Within MACE-MPA-0 (machine-learned potential), CsAuCdTe2 (Cmme) is found to have a V/N of 39 Å^3/atom.

Within r2SCAN, BaPdInSn (R3m) is found to have a DOS near E<sub>F</sub> (about ±0.2 eV) of 0.485 states/eV per atom, an average v<sub>F</sub> of 5.576 10⁵ m/s, a free-carrier plasma energy averaged over all directions of 4.111 eV, a bare in-plane plasma frequency ω<sub>p</sub>,ab of 4.470 eV, a c-axis Drude plasma frequency of 3.276 eV and a ρ<sub>0λ</sub> averaged over transport directions of 19.36 10⁻¹⁶ Ω m².

Within HSE12, tetragonal La<sub>3</sub>AuCu<sub>2</sub> (P4/mmm, No. 123) is found to have a theoretical band gap E<sub>g</sub> of 0.0 eV.

trigonal Ti<sub>3</sub>TaSn<sub>2</sub> (P-3m1, No. 164) was studied in PBEsol (remark: without LO-TO splitting), where its top zone-centre optical mode equals 276 1/cm.

trigonal KSnGaF<sub>6</sub> (P312, No. 149) was studied in r2SCAN, where its hole eff. mass (directional harmonic avg.) equals 1.179 m₀.

orthorhombic IrGaS (Pmn2<sub>1</sub>, No. 31) was studied in PBEsol, where its average electron effective mass equals 0.54 m₀.

Ba4AsSe2F (P2/m) was studied in LDA (remark: doubtful: it includes the strain energy of another functional's geometry), where its E<sub>form</sub> equals -2.0 eV atom⁻¹.

hexagonal LaFI<sub>2</sub> (P6<sub>3</sub>/mmc, No. 194) was studied in PBEsol+D3, where its hole eff. mass (directional harmonic avg.) equals 0.664 m₀, its G<sub>H</sub> equals 17.97 GPa, its VRH Young's modulus equals 45.45 GPa, its C<sub>11</sub> equals 89.09 GPa and its C<sub>12</sub> equals 37.28 GPa.